Relaxed structures from a DFT study of these cases:
- tetrakis(ethylmethylamido)hafnium adsorbed on a full inhibitor layer of aniline (bound by aniline → C6H6N* + ½ H2; 2.7 per nm²) on bare W(110)
- the reaction [C6H5N]H* + Hf(NEtMe)4 → [C6H5N]Hf(NEtMe)3* + HNEtMe (Hf(NEtMe)4 = tetrakis(ethylmethylamido)hafnium) at a full inhibitor layer of aniline (bound by aniline → C6H6N* + ½ H2; 2.7 per nm²) on bare W(110)
- the reaction Hf(NEtMe)4 → C12H31HfN4* + H* (by C-H scission; Hf(NEtMe)4 = tetrakis(ethylmethylamido)hafnium) at a full inhibitor layer of aniline (bound by aniline → C6H6N* + ½ H2; 2.7 per nm²) on bare W(110)
- the reaction Hf(NEtMe)4 → Hf(NEtMe)3* + NEtMe* (Hf(NEtMe)4 = tetrakis(ethylmethylamido)hafnium) at a full inhibitor layer of aniline (bound by aniline → C6H6N* + ½ H2; 2.7 per nm²) on bare W(110)
- tetrakis(ethylmethylamido)hafnium adsorbed on a full inhibitor layer of aniline (bound by aniline → C6H6N* + ½ H2; 2.7 per nm²), less one molecule per cell, on bare W(110)
- the reaction Hf(NEtMe)4 → C12H31HfN4* + H* (by C-H scission; Hf(NEtMe)4 = tetrakis(ethylmethylamido)hafnium) at a full inhibitor layer of aniline (bound by aniline → C6H6N* + ½ H2; 2.7 per nm²), less one molecule per cell, on bare W(110)

They can include metastable forms and reference structures, such as a clean host or a free molecule. Learned potentials proposed many of the starting structures, and made any amorphous part.

A slab (C36H56HfN8W84), relaxed in r2SCAN+rVV10 with the first 42 atoms held:
185
Lattice="12.9382 0 0 -5.9863 11.47 0 0 0 30" pbc="T T F"
W 3.862 0.273 6
W 11.586 0.819 6
W 6.373 1.365 6
W 1.159 1.912 6
W 8.883 2.458 6
W 3.669 3.004 6
W -1.545 3.55 6
W 6.179 4.096 6
W 0.965 4.643 6
W 8.69 5.189 6
W 3.476 5.735 6
W -1.738 6.281 6
W 5.986 6.827 6
W 0.772 7.374 6
W 8.497 7.92 6
W 3.283 8.466 6
W -1.931 9.012 6
W 5.793 9.558 6
W 0.579 10.104 6
W -4.635 10.651 6
W 3.09 11.197 6
W 0 0 8.235
W 7.724 0.546 8.235
W 2.51 1.092 8.235
W 10.235 1.639 8.235
W 5.021 2.185 8.235
W -0.193 2.731 8.235
W 7.531 3.277 8.235
W 2.317 3.823 8.235
W 10.042 4.37 8.235
W 4.828 4.916 8.235
W -0.386 5.462 8.235
W 7.338 6.008 8.235
W 2.124 6.554 8.235
W -3.09 7.101 8.235
W 4.635 7.647 8.235
W -0.579 8.193 8.235
W 7.145 8.739 8.235
W 1.931 9.285 8.235
W -3.283 9.832 8.235
W 4.441 10.378 8.235
W -0.772 10.924 8.235
W 3.872 0.271 10.445
W 0.76 7.402 10.434
W 3.288 8.452 10.445
W 0.59 10.107 10.433
W 3.114 11.169 10.42
W 11.59 0.841 10.46
W 6.352 1.363 10.464
W 1.153 1.915 10.527
W 8.888 2.464 10.48
W 3.637 3.012 10.482
W -1.552 3.553 10.451
W 6.201 4.077 10.459
W 0.963 4.646 10.495
W 8.695 5.186 10.48
W 3.459 5.743 10.484
W -1.754 6.29 10.479
W 5.995 6.819 10.462
W 8.492 7.92 10.493
W -1.933 9.02 10.485
W 5.808 9.554 10.517
W -4.628 10.654 10.503
W 7.85 0.532 12.584
W 10.256 1.715 12.605
W 4.843 4.862 12.627
W -0.389 5.516 12.555
W -0.599 8.242 12.631
W -3.276 9.799 12.639
W 4.407 10.414 12.581
W 2.634 1.067 12.7
W 5.034 2.154 12.652
W -0.183 2.772 12.684
W 7.512 3.282 12.716
W 9.989 4.369 12.677
W 7.298 5.999 12.66
W 2.071 6.566 12.658
W -3.042 7.106 12.722
W 4.623 7.627 12.719
W 7.1 8.737 12.698
W 1.925 9.243 12.675
W -0.686 10.93 12.705
W 12.794 0.021 12.82
W 2.268 3.901 12.863
N 6.296 2.158 14.364
N 2.651 5.563 14.418
N 0.986 3.105 14.464
N -2.965 5.697 14.466
C 6.638 0.761 14.553
C 4.028 5.972 14.583
C -5.093 10.371 14.585
C -3.739 11.037 14.572
C 8.054 0.483 14.747
C 0.999 1.701 14.685
C 2.471 10.542 14.675
C 2.284 1.028 14.814
C 4.964 4.884 14.802
C 6.386 5.224 14.816
C 5.813 7.655 14.835
C 0.09 9.829 14.775
C -0.363 11.214 14.85
H 9.081 5.451 14.887
C 6.827 6.588 14.873
C 4.4 7.344 14.888
H 7.886 9.328 14.91
C 1.516 9.472 14.857
C -0.231 1.042 15.022
H 3.494 10.347 15.021
H -0.836 7.199 15.085
H -2.961 10.489 15.114
C 6.679 11.103 15.058
H 6.045 2.641 15.227
H 0.589 3.651 15.226
H -0.596 9.112 15.224
H 8.667 1.196 15.29
H 11.855 1.639 15.327
H 7.054 4.488 15.257
H 2.107 5.528 15.28
H 6.077 8.578 15.34
H 4.6 4.026 15.361
C -1.961 5.421 15.427
H 7.727 6.797 15.441
H 3.708 8 15.402
H 4.764 0.008 15.46
H 2.983 1.437 15.54
H 1.784 8.624 15.48
H 5.838 10.585 15.497
C -0.872 6.272 15.64
H 10.025 3.611 16.076
C -2.071 4.278 16.238
H -3.738 8.003 16.434
C 0.085 5.983 16.615
H 0.892 6.688 16.788
H 7.674 8.697 17.006
H 10.586 0.079 17.226
C -1.125 3.997 17.21
C -4.193 8.6 17.246
H -3.771 9.614 17.184
H 4.463 9.777 17.246
H 6.001 4.627 17.332
C -0.03 4.845 17.402
H 8.37 5.407 17.492
H 4.238 6.156 17.496
H -1.521 8.974 17.7
H -1.237 3.111 17.825
C 4.585 10.667 17.872
H 8.208 3.717 18.003
H 6.729 10.56 18.003
H -2.434 6.695 18.09
H 0.706 4.627 18.167
C 7.939 4.747 18.248
C 6.43 4.9 18.308
C 4.555 6.348 18.533
N -4.032 7.98 18.542
H 3.703 10.746 18.51
N 5.998 6.236 18.67
C -1.609 8.577 18.714
C 5.874 10.567 18.689
H 4.214 7.35 18.804
C -2.687 7.5 18.8
H 6.017 4.168 19.027
H -0.637 8.16 18.985
H 8.412 4.992 19.206
H 4.03 5.623 19.175
H 11.965 0.01 19.3
H -1.83 9.41 19.386
Hf 7.129 7.728 19.502
N 5.938 9.394 19.539
H -2.677 7.05 19.799
H 3.938 9.407 20.298
C 4.983 9.446 20.635
H 6.607 5.149 21.117
H -3.653 9.109 21.099
H 5.102 10.366 21.229
H 5.132 8.598 21.312
N 7.514 7.026 21.385
H 7.735 9.779 21.626
C 7.115 5.727 21.89
C -4.344 9.182 21.944
H 7.982 5.144 22.238
C 8.165 7.805 22.422
H 6.427 5.819 22.746
H -3.837 9.726 22.742
H 9.048 7.259 22.796
H 7.493 7.914 23.29

A slab (C36H56HfN8W84), relaxed in r2SCAN+rVV10 with the first 42 atoms held:
185
Lattice="12.9382 0 0 -5.9863 11.47 0 0 0 30" pbc="T T F"
W 3.862 0.273 6
W 11.586 0.819 6
W 6.373 1.365 6
W 1.159 1.912 6
W 8.883 2.458 6
W 3.669 3.004 6
W -1.545 3.55 6
W 6.179 4.096 6
W 0.965 4.643 6
W 8.69 5.189 6
W 3.476 5.735 6
W -1.738 6.281 6
W 5.986 6.827 6
W 0.772 7.374 6
W 8.497 7.92 6
W 3.283 8.466 6
W -1.931 9.012 6
W 5.793 9.558 6
W 0.579 10.104 6
W -4.635 10.651 6
W 3.09 11.197 6
W 0 0 8.235
W 7.724 0.546 8.235
W 2.51 1.092 8.235
W 10.235 1.639 8.235
W 5.021 2.185 8.235
W -0.193 2.731 8.235
W 7.531 3.277 8.235
W 2.317 3.823 8.235
W 10.042 4.37 8.235
W 4.828 4.916 8.235
W -0.386 5.462 8.235
W 7.338 6.008 8.235
W 2.124 6.554 8.235
W -3.09 7.101 8.235
W 4.635 7.647 8.235
W -0.579 8.193 8.235
W 7.145 8.739 8.235
W 1.931 9.285 8.235
W -3.283 9.832 8.235
W 4.441 10.378 8.235
W -0.772 10.924 8.235
W 3.872 0.271 10.445
W 0.76 7.403 10.433
W 3.287 8.453 10.446
W 0.589 10.109 10.432
W 3.114 11.17 10.418
W 11.592 0.839 10.462
W 6.351 1.364 10.463
W 1.154 1.915 10.526
W 8.889 2.463 10.479
W 3.638 3.012 10.481
W -1.55 3.552 10.452
W 6.2 4.078 10.459
W 0.964 4.647 10.495
W 8.696 5.185 10.479
W 3.459 5.745 10.485
W -1.753 6.29 10.479
W 5.996 6.82 10.462
W 8.493 7.92 10.495
W -1.935 9.021 10.485
W 5.809 9.553 10.518
W -4.629 10.653 10.506
W 7.852 0.533 12.582
W 10.26 1.714 12.606
W 4.843 4.867 12.629
W -0.388 5.516 12.556
W -0.603 8.243 12.628
W -3.281 9.797 12.643
W 4.406 10.417 12.581
W 2.63 1.067 12.695
W 5.034 2.158 12.653
W -0.177 2.769 12.685
W 7.512 3.282 12.714
W 9.99 4.367 12.674
W 7.3 5.996 12.655
W 2.068 6.567 12.66
W -3.038 7.106 12.725
W 4.622 7.632 12.714
W 7.1 8.731 12.71
W 1.92 9.244 12.675
W -0.688 10.931 12.704
W 12.791 0.009 12.827
W 2.276 3.903 12.858
N 6.295 2.162 14.365
N 2.674 5.569 14.414
N 0.998 3.121 14.466
N 9.964 5.69 14.465
C 6.641 0.765 14.552
C 4.049 5.991 14.577
C -5.084 10.372 14.627
C 2.48 10.551 14.646
C -3.738 11.051 14.569
C 8.059 0.492 14.738
C 1.011 1.719 14.692
C 2.293 1.041 14.811
C 4.998 4.917 14.81
C 6.414 5.278 14.842
C 5.808 7.702 14.834
C 1.531 9.474 14.849
C 0.104 9.828 14.771
C -0.356 11.212 14.849
H 9.065 5.446 14.872
C 6.835 6.649 14.876
C 4.4 7.369 14.879
C -0.221 1.061 15.02
H 7.903 9.35 15.012
H 3.51 10.362 14.977
H -0.77 7.104 15.067
H -2.944 10.506 15.09
C 6.687 11.122 15.071
H 6.046 2.648 15.228
H 0.596 3.67 15.222
H -0.579 9.102 15.215
H 8.673 1.201 15.288
H 11.864 1.661 15.319
H 7.085 4.554 15.3
H 2.14 5.511 15.28
H 6.058 8.624 15.347
H 4.639 4.058 15.37
C -1.986 5.387 15.433
H 7.743 6.885 15.42
H 3.701 8.012 15.4
H 4.77 0.002 15.458
H 3.003 1.449 15.527
H 1.805 8.64 15.489
H 5.844 10.615 15.517
C -0.859 6.189 15.638
H 9.915 3.631 16.106
C -2.153 4.262 16.262
H -3.187 8.624 16.374
C 0.075 5.872 16.626
H 0.913 6.542 16.795
H -3.614 7.012 16.937
H 4.056 10.225 17.128
H 10.446 0.483 17.157
C -1.224 3.952 17.242
H 4.024 5.908 17.293
C -3.336 8.01 17.276
C -0.093 4.751 17.428
H 8.158 5.323 17.429
H -2.715 10.755 17.388
H -4.427 11.18 17.364
H 5.833 4.46 17.496
H -2.358 7.922 17.774
C 4.315 11.065 17.779
H -1.379 3.079 17.867
H 6.432 10.734 17.878
C -3.587 10.94 18.019
H 0.628 4.512 18.2
C 4.336 6.4 18.226
H 3.982 7.433 18.195
N -4.338 8.537 18.172
C 7.761 4.879 18.346
H 8.084 3.836 18.377
C 6.246 4.981 18.375
N 5.778 6.355 18.384
H 3.46 11.254 18.43
H 2.62 0.342 18.639
C 5.583 10.744 18.568
C -3.889 9.727 18.892
H 3.817 5.885 19.052
Hf 6.88 7.937 19.092
H 8.216 5.387 19.204
H 11.758 0.091 19.288
H 5.857 4.438 19.255
N 5.537 9.466 19.253
H -2.99 9.492 19.488
H -4.666 10.009 19.627
H 3.496 9.437 19.865
C 4.513 9.404 20.278
H 4.594 8.473 20.847
H -3.536 7.844 20.877
N 7.392 7.32 20.971
H 4.607 10.233 20.996
H 5.571 6.301 21.204
C 8.67 7.53 21.627
C 6.454 6.575 21.79
H 9.038 6.571 22.03
H 6.904 5.64 22.157
H -4.635 9.53 22.367
H 6.103 7.135 22.668
C -4.302 8.563 22.752
H -3.311 8.689 23.193
H 7.953 8.265 23.549

A slab (C36H56HfN8W84), relaxed in r2SCAN+rVV10 with the first 42 atoms held:
185
Lattice="12.9382 0 0 -5.9863 11.47 0 0 0 30" pbc="T T F"
W 3.862 0.273 6
W 11.586 0.819 6
W 6.373 1.365 6
W 1.159 1.912 6
W 8.883 2.458 6
W 3.669 3.004 6
W -1.545 3.55 6
W 6.179 4.096 6
W 0.965 4.643 6
W 8.69 5.189 6
W 3.476 5.735 6
W -1.738 6.281 6
W 5.986 6.827 6
W 0.772 7.374 6
W 8.497 7.92 6
W 3.283 8.466 6
W -1.931 9.012 6
W 5.793 9.558 6
W 0.579 10.104 6
W -4.635 10.651 6
W 3.09 11.197 6
W 0 0 8.235
W 7.724 0.546 8.235
W 2.51 1.092 8.235
W 10.235 1.639 8.235
W 5.021 2.185 8.235
W -0.193 2.731 8.235
W 7.531 3.277 8.235
W 2.317 3.823 8.235
W 10.042 4.37 8.235
W 4.828 4.916 8.235
W -0.386 5.462 8.235
W 7.338 6.008 8.235
W 2.124 6.554 8.235
W -3.09 7.101 8.235
W 4.635 7.647 8.235
W -0.579 8.193 8.235
W 7.145 8.739 8.235
W 1.931 9.285 8.235
W -3.283 9.832 8.235
W 4.441 10.378 8.235
W -0.772 10.924 8.235
W -1.565 3.565 10.449
W 0.764 7.398 10.436
W 3.29 8.448 10.44
W 0.589 10.105 10.436
W 3.117 11.174 10.422
W 3.863 0.261 10.458
W 11.59 0.841 10.457
W 6.35 1.36 10.463
W 1.156 1.928 10.494
W 8.892 2.466 10.486
W 3.641 3.011 10.484
W 6.207 4.075 10.46
W 0.968 4.648 10.488
W 8.691 5.184 10.493
W 3.463 5.742 10.492
W -1.754 6.292 10.477
W 5.999 6.824 10.475
W 8.489 7.925 10.501
W -1.924 9.024 10.472
W 5.799 9.547 10.505
W -4.633 10.646 10.488
W 7.85 0.529 12.574
W 10.243 1.706 12.627
W 4.856 4.84 12.632
W -0.369 5.524 12.561
W -0.592 8.239 12.638
W 4.407 10.411 12.571
W 12.868 0.067 12.672
W 2.602 1.082 12.676
W 5.044 2.142 12.651
W -0.175 2.811 12.659
W 7.514 3.257 12.726
W 7.297 6.003 12.672
W 2.096 6.558 12.662
W -3.038 7.139 12.674
W 4.63 7.625 12.741
W 1.939 9.229 12.654
W -3.332 9.8 12.716
W -0.695 10.907 12.707
W 9.99 4.397 12.755
W 7.114 8.777 12.771
W 2.253 3.851 12.867
H 11.055 2.995 13.757
N 6.305 2.108 14.365
N 2.642 5.528 14.422
C 6.647 0.71 14.549
N 1.023 2.792 14.459
N -2.952 5.832 14.455
C 1.146 1.357 14.617
C 4.025 5.915 14.59
C 2.492 10.501 14.644
C 8.056 0.433 14.741
C 0.113 9.768 14.734
C 2.452 0.777 14.844
C 4.937 4.812 14.813
C 6.364 5.109 14.792
C 5.861 7.555 14.809
C 1.545 9.42 14.828
C -4.679 9.93 14.791
C -3.452 10.767 14.761
C -0.345 11.158 14.834
C -0.034 0.578 14.89
H -0.53 4.791 14.866
H 9.065 5.855 14.877
C 6.854 6.463 14.864
C 4.429 7.285 14.886
C 6.981 10.635 14.897
H 3.527 10.318 14.97
H 12.002 1.084 15.202
H 8.692 1.178 15.202
H 6.076 2.592 15.233
H 7.025 4.348 15.201
H -0.562 9.022 15.167
H 0.753 3.261 15.323
H 4.556 3.939 15.335
H 2.078 5.611 15.263
H 6.125 10.132 15.326
H -2.638 10.318 15.325
C -2.019 6.227 15.436
H 3.77 7.94 15.446
H 6.164 8.434 15.362
H 1.807 8.563 15.44
H -4.591 9.039 15.408
H 3.134 1.325 15.488
H 7.687 6.645 15.545
H -1.19 11.423 15.454
C -0.765 5.617 15.551
H 10.384 3.843 15.935
H 10.338 1.984 15.962
C 9.927 2.93 16.29
H -3.323 7.712 16.277
C -2.364 7.214 16.372
C 0.086 5.946 16.604
H 1.014 5.401 16.745
H 4.752 1.818 16.868
H 8.538 4.965 16.889
H 4.608 9.621 16.988
N 8.986 2.943 17.223
H 2.881 9.482 17.23
H 11.685 0.228 17.403
H 6.009 2.947 17.384
C -1.492 7.57 17.389
C -0.261 6.931 17.52
C 5.433 2.068 17.695
C 8.622 4.273 17.734
C 3.805 9.79 17.723
H -1.098 10.911 17.661
N 6.299 0.96 18.031
N 3.725 11.209 18.019
H -1.786 8.343 18.091
H 1.017 9.74 18.079
Hf 8.315 1.183 18.248
H 7.632 4.217 18.196
C 11.023 0.328 18.274
H -2.314 4.875 18.273
H 0.409 7.18 18.334
H 10.939 1.403 18.487
C -0.447 11.278 18.471
H 4.803 2.369 18.55
H 4.117 7.859 18.635
C 9.642 4.784 18.74
C 4.055 8.906 18.94
C 0.476 10.164 18.927
H 9.352 5.77 19.106
H 5.543 11.348 19.138
H 4.867 0.101 19.296
H 4.992 9.159 19.439
H -0.079 9.355 19.402
H 9.711 4.098 19.586
H 3.244 9.01 19.664
H 1.196 10.532 19.671
H 6.775 3.021 19.911
N 8.445 1.792 20.181
H 10.259 0.885 20.723
C 7.372 2.61 20.733
H 5.976 1.02 21.151
C 9.465 1.487 21.164
H 7.807 3.478 21.255
H 9.92 2.404 21.567
C 6.434 1.861 21.674
H 9.068 0.92 22.015
H 5.638 2.522 22.026
H 6.958 1.477 22.549

A slab (C36H56HfN8W84), relaxed in r2SCAN+rVV10 with the first 42 atoms held:
185
Lattice="12.9382 0 0 -5.9863 11.47 0 0 0 30" pbc="T T F"
W 3.862 0.273 6
W 11.586 0.819 6
W 6.373 1.365 6
W 1.159 1.912 6
W 8.883 2.458 6
W 3.669 3.004 6
W -1.545 3.55 6
W 6.179 4.096 6
W 0.965 4.643 6
W 8.69 5.189 6
W 3.476 5.735 6
W -1.738 6.281 6
W 5.986 6.827 6
W 0.772 7.374 6
W 8.497 7.92 6
W 3.283 8.466 6
W -1.931 9.012 6
W 5.793 9.558 6
W 0.579 10.104 6
W -4.635 10.651 6
W 3.09 11.197 6
W 0 0 8.235
W 7.724 0.546 8.235
W 2.51 1.092 8.235
W 10.235 1.639 8.235
W 5.021 2.185 8.235
W -0.193 2.731 8.235
W 7.531 3.277 8.235
W 2.317 3.823 8.235
W 10.042 4.37 8.235
W 4.828 4.916 8.235
W -0.386 5.462 8.235
W 7.338 6.008 8.235
W 2.124 6.554 8.235
W -3.09 7.101 8.235
W 4.635 7.647 8.235
W -0.579 8.193 8.235
W 7.145 8.739 8.235
W 1.931 9.285 8.235
W -3.283 9.832 8.235
W 4.441 10.378 8.235
W -0.772 10.924 8.235
W -1.562 3.559 10.444
W 0.764 7.395 10.44
W 3.287 8.447 10.441
W 0.585 10.103 10.434
W 3.116 11.169 10.417
W 3.866 0.258 10.458
W 11.59 0.841 10.459
W 6.35 1.365 10.461
W 1.156 1.925 10.501
W 8.894 2.465 10.483
W 3.643 3.008 10.488
W 6.203 4.077 10.453
W 0.966 4.647 10.492
W 8.693 5.188 10.486
W 3.46 5.741 10.491
W -1.755 6.289 10.477
W 5.998 6.826 10.475
W 8.49 7.929 10.502
W -1.926 9.02 10.474
W 5.8 9.55 10.507
W -4.632 10.647 10.495
W 7.839 0.52 12.544
W 10.248 1.706 12.637
W 4.857 4.841 12.619
W -0.382 5.505 12.566
W -0.601 8.22 12.635
W 4.394 10.407 12.568
W 12.859 0.081 12.684
W 2.621 1.067 12.686
W 5.059 2.136 12.661
W -0.197 2.802 12.664
W 7.5 3.269 12.734
W 10.014 4.384 12.714
W 7.295 6.024 12.667
W 2.089 6.548 12.675
W -3.053 7.115 12.698
W 4.623 7.623 12.73
W 1.93 9.222 12.665
W -3.329 9.794 12.714
W -0.69 10.908 12.714
W 7.117 8.781 12.777
W 2.255 3.853 12.862
H 9.211 3.075 13.817
N 6.334 2.127 14.381
N 1.023 2.807 14.436
N 2.638 5.521 14.438
N -2.978 5.777 14.435
C 6.719 0.741 14.556
C 1.153 1.377 14.605
C 4.021 5.92 14.586
C 2.56 10.528 14.596
C 8.14 0.471 14.69
C 0.187 9.795 14.735
C -3.427 10.809 14.747
C 2.466 0.814 14.847
C 4.954 4.83 14.79
C 6.375 5.152 14.803
C 5.84 7.583 14.816
C 1.615 9.45 14.828
C -4.646 9.957 14.794
C -0.272 11.184 14.837
C -0.022 0.598 14.907
H 9.075 5.655 14.917
C 6.844 6.508 14.869
C 4.415 7.291 14.881
H 3.598 10.342 14.928
C 7.009 10.656 14.914
H 8.788 1.169 15.213
H -1.006 4.184 15.199
H 7.031 4.411 15.247
H -0.481 9.046 15.166
H 12.027 1.097 15.273
H 6.046 2.582 15.253
H 0.801 3.299 15.299
H 4.6 3.957 15.324
H 2.082 5.581 15.291
H -2.593 10.372 15.289
C -1.988 6.056 15.424
H 3.747 7.944 15.431
H 6.123 8.471 15.361
H -4.546 9.077 15.427
H 6.17 10.15 15.37
H 3.141 1.361 15.497
H 7.706 6.7 15.506
H 1.886 8.62 15.473
H -1.094 11.449 15.496
C -0.983 5.134 15.725
H -2.855 7.945 15.945
H 8.203 2.926 16.129
C -2.064 7.237 16.172
C -0.046 5.416 16.72
H 3.248 3.667 16.808
C 8.778 3.183 17.02
H 0.715 4.682 16.975
H 9.804 2.812 17.05
H 4.54 5.693 17.198
C -1.131 7.512 17.161
H 1.195 10.706 17.224
H 8.493 0.406 17.418
C -0.104 6.608 17.43
H 3.829 2.138 17.454
C 3.682 3.193 17.707
H -1.2 8.438 17.723
N 8.382 4.244 17.774
H -2.697 5.172 17.894
C 1.66 11.414 17.926
N 4.976 3.778 18.003
C 4.938 5.231 18.112
H 0.626 6.826 18.201
H -1.062 11.337 18.152
N 6.714 0.965 18.348
H 5.95 5.631 18.251
H 8.46 6.862 18.418
Hf 6.79 3.002 18.508
H 1.736 2.789 18.571
C 9.403 4.931 18.555
C 2.665 3.298 18.842
H 2.059 10.832 18.77
C 5.495 0.414 18.926
H 4.332 5.577 18.96
H 2.421 4.337 19.07
H 4.847 1.246 19.235
C 8.854 6.194 19.187
H 9.806 4.266 19.336
H -3.296 6.725 19.726
H 3.054 2.838 19.754
H 8.051 5.958 19.889
H 0.274 10.077 19.871
C -0.289 10.972 20.134
H 8.772 2.243 20.387
N 6.983 3.337 20.505
H -1.254 10.653 20.534
H 6.241 0.028 20.922
H 5.376 4.596 20.854
C 8.116 2.699 21.14
C 6.073 3.979 21.43
H 4.705 2.319 21.657
H 8.724 3.424 21.703
H 7.834 1.893 21.832
H 6.628 4.668 22.088
C 5.271 3.004 22.291
H 5.92 2.408 22.935
H 4.57 3.54 22.933

A slab (C36H56HfN8W84, net moment 0.7 μB), relaxed in r2SCAN+rVV10 with the first 42 atoms held:
185
Lattice="12.9382 0 0 -5.9863 11.47 0 0 0 30" pbc="T T F"
W 3.862 0.273 6
W 11.586 0.819 6
W 6.373 1.365 6
W 1.159 1.912 6
W 8.883 2.458 6
W 3.669 3.004 6
W -1.545 3.55 6
W 6.179 4.096 6
W 0.965 4.643 6
W 8.69 5.189 6
W 3.476 5.735 6
W -1.738 6.281 6
W 5.986 6.827 6
W 0.772 7.374 6
W 8.497 7.92 6
W 3.283 8.466 6
W -1.931 9.012 6
W 5.793 9.558 6
W 0.579 10.104 6
W -4.635 10.651 6
W 3.09 11.197 6
W 0 0 8.235
W 7.724 0.546 8.235
W 2.51 1.092 8.235
W 10.235 1.639 8.235
W 5.021 2.185 8.235
W -0.193 2.731 8.235
W 7.531 3.277 8.235
W 2.317 3.823 8.235
W 10.042 4.37 8.235
W 4.828 4.916 8.235
W -0.386 5.462 8.235
W 7.338 6.008 8.235
W 2.124 6.554 8.235
W -3.09 7.101 8.235
W 4.635 7.647 8.235
W -0.579 8.193 8.235
W 7.145 8.739 8.235
W 1.931 9.285 8.235
W -3.283 9.832 8.235
W 4.441 10.378 8.235
W -0.772 10.924 8.235
W -1.563 3.565 10.448
W 0.764 7.399 10.438
W 3.29 8.449 10.44
W 0.589 10.105 10.435
W 3.117 11.173 10.42
W 3.863 0.261 10.459
W 11.589 0.841 10.459
W 6.349 1.36 10.461
W 1.155 1.928 10.497
W 8.893 2.467 10.483
W 3.639 3.01 10.484
W 6.207 4.074 10.461
W 0.968 4.649 10.489
W 8.691 5.186 10.489
W 3.463 5.742 10.492
W -1.753 6.293 10.478
W 5.999 6.824 10.474
W 8.49 7.925 10.502
W -1.925 9.024 10.473
W 5.8 9.547 10.507
W -4.633 10.647 10.49
W 7.851 0.533 12.566
W 10.243 1.707 12.628
W 4.855 4.841 12.632
W -0.368 5.526 12.565
W -0.592 8.24 12.64
W 4.41 10.41 12.569
W 12.869 0.066 12.676
W 2.603 1.081 12.678
W 5.043 2.143 12.652
W -0.178 2.811 12.661
W 7.51 3.262 12.722
W 9.996 4.399 12.738
W 7.297 6.001 12.668
W 2.096 6.56 12.665
W -3.04 7.138 12.678
W 4.63 7.623 12.74
W 1.941 9.232 12.659
W -3.331 9.8 12.717
W -0.691 10.91 12.708
W 7.116 8.775 12.77
W 2.251 3.853 12.868
H 11.034 2.993 13.771
N 6.313 2.111 14.36
N 2.647 5.531 14.424
N -2.963 5.801 14.448
C 6.662 0.714 14.545
N 1.022 2.799 14.457
C 1.146 1.365 14.616
C 4.031 5.917 14.591
C 8.074 0.442 14.735
C 0.131 9.771 14.732
C 2.508 10.508 14.654
C 2.454 0.789 14.845
C 4.944 4.815 14.814
C 6.37 5.114 14.798
C 5.865 7.56 14.807
C 1.561 9.43 14.834
C -4.674 9.942 14.797
C -3.448 10.78 14.761
C -0.331 11.162 14.831
C -0.032 0.586 14.898
H -0.548 4.754 14.863
H 9.057 5.803 14.878
C 6.857 6.468 14.865
C 4.433 7.288 14.884
C 6.987 10.645 14.911
H 3.54 10.325 14.987
H 12.005 1.092 15.215
H 8.699 1.183 15.22
H 6.09 2.592 15.23
H 7.032 4.357 15.213
H -0.543 9.023 15.164
H 0.753 3.268 15.322
H 4.565 3.943 15.338
H 2.086 5.613 15.267
H 6.134 10.14 15.343
H -2.629 10.332 15.318
C -2.029 6.195 15.431
H 3.775 7.942 15.447
H 6.165 8.441 15.356
H 1.825 8.567 15.438
H -4.581 9.049 15.409
H 3.136 1.338 15.49
C -0.775 5.585 15.544
H 7.696 6.653 15.535
H -1.168 11.425 15.466
H 10.354 1.945 16.143
H 10.364 3.808 16.089
H -3.334 7.678 16.274
C -2.374 7.182 16.366
C 9.939 2.889 16.469
C 0.079 5.92 16.592
H 1.006 5.373 16.734
H 4.79 1.799 16.897
H 4.6 9.616 17.037
H 8.508 4.913 17.067
H 2.87 9.479 17.275
H 6.053 2.927 17.41
N 8.984 2.899 17.418
C -1.499 7.545 17.377
H 11.694 0.189 17.537
C -0.266 6.908 17.505
C 5.463 2.061 17.728
H -1.105 10.929 17.715
C 3.796 9.767 17.777
C 8.62 4.228 17.918
N 6.314 0.953 18.099
H -1.791 8.318 18.079
H 0.994 9.727 18.135
N 3.724 11.174 18.122
H 0.406 7.16 18.316
C 11.024 0.275 18.404
Hf 8.325 1.157 18.409
H 7.64 4.171 18.403
H -2.313 4.856 18.419
C -0.452 11.281 18.53
H 10.947 1.347 18.635
H 4.821 2.384 18.566
H 4.096 7.802 18.63
C 9.649 4.769 18.899
C 4.04 8.841 18.964
C 0.45 10.148 18.984
H 9.359 5.76 19.254
H 5.532 11.273 19.263
H 4.861 0.107 19.355
H -0.122 9.342 19.445
H 4.977 9.076 19.473
H 3.228 8.928 19.69
H 1.169 10.495 19.738
H 9.736 4.097 19.756
H 6.734 2.918 20.094
N 8.411 1.702 20.366
H 10.228 0.797 20.896
C 7.335 2.515 20.917
H 5.946 0.918 21.341
C 9.433 1.393 21.344
H 7.764 3.387 21.436
H 9.887 2.31 21.752
C 6.402 1.762 21.862
H 9.042 0.82 22.194
H 5.605 2.419 22.218
H 6.932 1.379 22.735
